Compound	Symmetry	Case	Functional	Remark	Result
pristine NiAl(110)	-	ordered monolayer of the phosphonic acid C11H25O4P (R-PO(OH)2 → RPO3H* + ½ H2, R = 11-hydroxyundecyl), 4.33 molecules per nm², 1 per cell	r2SCAN+rVV10 on rev-vdW-DF2 geometries	this kind of calculation missed its lab check; such changes were mostly too negative	change in work function on coating -1.94 eV
Ge	-	F$_{\mathrm{i}}$-Bi$_{\mathrm{Ge}}$ pair, at the measured lattice, charge 0, C3v symmetry	DFT-r2SCAN	the cell may be too small; may depend on the cell's size and k-points	bond length F-Ge (at the defect) 1.950 Å; net spin moment 0 μB
Cu2Al3	P-3m1	free-standing 0.5 nm thick (0001) film, 5 atomic layers, both faces Al-terminated and cut 0.95 Å above the next Cu layer	DFT-r2SCAN	this method missed its lab check on elements' work functions	work function 4.42 eV
O_i near the SiO$_2$/Si$_{0.75}$Ge$_{0.25}$(001) interface, Si$_{0.75}$Ge$_{0.25}$ coherently strained to Si	-	2.4 Å into the amorphous SiO2 from interface 1, bonded to 2 Si at charge 0, bonded to 2 Si at charge -2	DFT-HSE06	one site in one model; the defect moves or rebonds away from this site; its depth differs with its charge	net spin moment (charge state -1) 1 μB; length of the O atom's shortest bond, to Si (charge state -1) 1.579 Å; intrinsic atomic orbital (IAO) charge of the O atom (charge state -1) -0.90 e; largest Hirshfeld spin of one atom, on O (charge state -1) 0.81 μB